Calculated properties

Within rVV10, C10H14O4Pt (P-1, no. 2) (+1% biaxial strain in (001), no Poisson relaxation) is found to have an electron effective mass m* of 2.94 m₀.

Ni2Ru4Ti2B (I4/mmm, no. 139) was studied in DFT-PBEsol, where its min. optical phonon freq. at Γ (imag. as negative) equals 92.05 cm-1.

B2 MnNi (Pm-3m, no. 221) (uniaxially strained by +1% along [001]) was studied in DFT-PBEsol, where its net spin moment equals 2.1 μ_B/atom.

Within DFT-r2SCAN, ZnTe (P6422, no. 181) (-1% (10-10) biaxial strain) is found to have an orientationally averaged effective hole mass (harmonic average) of 0.194 m₀, an E(ε) − E(0) of 1.937 meV atom⁻¹ and an average in-plane stress (tensile positive) of -1.157 GPa. Experiment gives unstrained ZnTe (zincblende, F-43m) a hole mass of 0.68 m_e (300 K).

Within MACE-MPA-0 (machine-learned potential), Pt2VTa5 (P-4m2, no. 115) is found to have an incompressibility of 280 GPa.

Within DFT-r2SCAN, Al3PtNi2 (P3m1, no. 156) (-1% (10-10) biaxial strain) is found to have a N(E) within ~0.2 eV of EF of 0.454 states/eV per atom, an E(ε) − E(0) of 2.161 meV atom⁻¹ and an average in-plane stress (tensile positive) of -2.693 GPa.

Within HSEsol, pyrite-type SiP2 (Pa-3) is found to have a N(E) within ~0.4 eV of EF of 0.083 states/eV per atom.

AlVF5 (Immm, no. 71) was studied in DFT-r2SCAN, where its ΔEf equals -3.5 eV atom⁻¹.